Q: What does DFT-HSE06 give for a sheet of UNI?
A: The ionization potential (IP) is 4.22 eV.

Q: What does DFT (LDA) give for a sheet of GaB₃N₂P₂ (uniaxial ΔL/L_0 = -1% along the in-plane direction orthogonal to a shortest lattice vector)?
A: The ionization potential (IP) is 5.45 eV.

Task: estimate the MS2 result for a sheet of SnS₂ (tin disulfide).
Answer: ionization potential (IP) 7.06 eV

Task: estimate the LDA+SOC result for a sheet of GeSSe (on the lattice of SnSSe) (remark: doubtful).
Answer: ionization potential (IP) 6.89 eV

Q: What does DFT (LDA) give for a sheet of Sn2SeTe (+2.4% biaxial strain in its plane)?
A: The ionization potential (IP) is 4.40 eV.

Task: estimate the DFT-HSE06 result for a sheet of AgF (silver fluoride) (both in-plane lattice constants changed by -1%).
Answer: ionization potential (IP) 6.97 eV

Q: What does DFT-HSE06 give for a sheet of WMo2S6 (+3% biaxial strain in its plane)?
A: The ionization potential (IP) is 6.15 eV.

Task: estimate the rev-vdW-DF2 result for a sheet of As₂Se₃ (arsenic triselenide) (both in-plane lattice constants changed by +2.4%).
Answer: ionization potential (IP) 5.41 eV

Q: What does r2SCAN+rVV10 give for a sheet of Mo₂S₂SeTe (both in-plane lattice constants changed by +0.8%) (remark: doubtful)?
A: The ionization potential (IP) is 5.92 eV.

Q: What does DFT-PBEsol give for a sheet of MgCl₂ (magnesium chloride) (both in-plane lattice constants changed by +0.5%)?
A: The ionization potential (IP) is 8.23 eV.

Task: estimate the vdW-DF-cx result for a sheet of Ge₂SeTe (both in-plane lattice constants changed by +0.75%) (remark: doubtful).
Answer: ionization potential (IP) 4.53 eV

Task: estimate the DFT (LDA) result for a sheet of Ge₂Bi₂Se₅ (both in-plane lattice constants changed by +1%).
Answer: ionization potential (IP) 5.67 eV